Q: What does r2SCAN+rVV10 give for Au(100) on Ir(100)?
A: The work of separation per unit area is 3.43 J/m^2, the shortest interatomic distance across the interface is 2.62 Å and the contact potential difference is -0.556 eV.

Q: What does r2SCAN+rVV10 give for RbCl(100) on SrH2(100)?
A: The work of separation per unit area is 0.243 J/m^2, the shortest interatomic distance across the interface is 2.78 Å and the interfacial dipole is -1.60 eV.

Task: estimate the r2SCAN+rVV10 result for TaSb2(20-1) on Zn2SnO4(010) [spinel (110)] (remark: this method failed a lab check: work of separation).
Answer: work of separation per unit area 1.29 J/m^2

Q: What does r2SCAN+rVV10 give for AlN(10-10) on BaS3(001)?
A: The work of separation per unit area is 0.917 J/m^2, the shortest interatomic distance across the interface is 1.79 Å and the interfacial dipole is -0.727 eV.

Q: What does r2SCAN+rVV10 give for P-3m1 CaMg2Sb2(0001) on Fd-3m Ge(111)?
A: The work of separation per unit area is 1.13 J/m^2, the shortest interatomic distance across the interface is 2.67 Å and the interfacial dipole is -1.24 eV.

Task: estimate the r2SCAN+rVV10 result for R-3m Ba3V2O8(01-12) on P4mm BaTiO3(110).
Answer: work of separation per unit area 1.21 J/m^2, shortest interatomic distance across the interface 2.18 Å and interfacial dipole -0.472 eV

Q: What does r2SCAN+rVV10 give for Fm-3m Au(111) on P-3m1 Sm2O2S(0001) (remark: this method failed a lab check: work of separation)?
A: The work of separation per unit area is 0.859 J/m^2.

Task: estimate the r2SCAN+rVV10 result for Na(110) on Co2MnGe(110).
Answer: work of separation per unit area 1.37 J/m^2, shortest interatomic distance across the interface 2.86 Å and contact potential difference -1.68 eV

Q: What does r2SCAN+rVV10 give for a Nb(110) coating on NaTaO3(001) (remark: this method failed a lab check: a work of adhesion's change between two substrates)?
A: The interface separation energy is 1.91 J/m^2, the work of adhesion Wad (at most 2γ_metal) is 1.91 J/m^2 and the θc is 103 degrees.

Task: estimate the r2SCAN+rVV10 result for C2/c Y2SiO5(10-1) on I41/amd HfSiO4(100).
Answer: work of separation per unit area 1.56 J/m^2, shortest interatomic distance across the interface 2.16 Å and interfacial dipole -1.42 eV

Task: estimate the r2SCAN+rVV10 result for P-31c Ti6O(0001) on R-3m SrSn2As2(0001).
Answer: work of separation per unit area 1.83 J/m^2, shortest interatomic distance across the interface 2.57 Å and contact potential difference 1.15 eV

Task: estimate the r2SCAN+rVV10 result for CsO(011) on CuGaS2(101).
Answer: work of separation per unit area 0.468 J/m^2, shortest interatomic distance across the interface 1.92 Å and interfacial dipole -2.03 eV